Calculated properties

orthorhombic CaAuGa (No. 44)
functional: r2SCAN meta-GGA
nearest neighbours (Au–Ga): 2.62 Å
nearest neighbours (Ca–Au): 3.08 Å
nearest neighbours (Ca–Ga): 3.10 Å

Cu7Zn (Fm-3m)
functional: r2SCAN meta-GGA
remark: metallic, and in good metals electrons carry most of the heat
electronic thermal conductivity by Wiedemann Franz at 300 K: 280 W/(m K)
bulk over shear modulus: 3.03
longitudinal sound speed: 4.97 km/s
transverse sound speed: 2.38 km/s
mean sound speed: 2.68 km/s
Debye temperature: 351 K
minimum lattice thermal conductivity: 1.1 W/(m K)

tetragonal HfPt7 (No. 139)
functional: r2SCAN meta-GGA
bulk modulus: 252 GPa

monoclinic Rb2KLaCl6 (No. 14)
functional: r2SCAN+rVV10
calculated least direct gap: 5.43 eV

tetragonal InGeWO6 (No. 102)
functional: r2SCAN+U
shear modulus: 112 GPa
Young's modulus: 289 GPa
Poisson ratio: 0.30
density: 7.80 g/cm³
hydrostatic bulk modulus: 234 GPa
universal anisotropy index: 0.93

hexagonal HfPd2Zn3 (No. 191)
functional: r2SCAN meta-GGA
field gradient Vzz (Hf): 32.0 ×10²¹ V/m²
field gradient's asymmetry (Hf): 0.00
quadrupole coupling size (Hf): 2606 MHz
highest NQR line (Hf): 558 MHz
field gradient Vzz (Pd): 1.06 ×10²¹ V/m²
field gradient's asymmetry (Pd): 0.00

tetragonal BaSrMnCu2As2O2 (No. 107)
functional: r2SCAN meta-GGA
resistivity times mean free path along worst axis: 122 ×10⁻¹⁶ Ω m²
spin polarisation of current: 14 %

monoclinic Rb5InI6 (No. 12)
functional: r2SCAN+rVV10
distance to the next valence band: 0.92 eV

tetragonal ScTiSb (No. 129)
functional: r2SCAN meta-GGA
electrons per atom (filled shells, Sc 3d): 2.0
band centre from the Fermi level (filled shells, Sc 3d): -1.76 eV
electrons per atom (filled shells, Ti 3d): 3.0
band centre from the Fermi level (filled shells, Ti 3d): -1.46 eV
electrons per atom (filled shells, Sb 5s): 1.5
band centre from the Fermi level (filled shells, Sb 5s): -10.33 eV

NiPd5 (P4/mmm)
functional: r2SCAN meta-GGA
interband ε2 (3 eV): 9.7
interband ε2 (5 eV): 5.1

rhombohedral SrPt4Ga2Al (No. 166)
functional: r2SCAN meta-GGA
permittivity at 633 nm (ε1): -4.9
permittivity at 633 nm (ε2): 17

ScCoIr2B2 (Cmmm)
functional: r2SCAN meta-GGA
permittivity at 633 nm (ε1): 5.2
permittivity at 633 nm (ε2): 21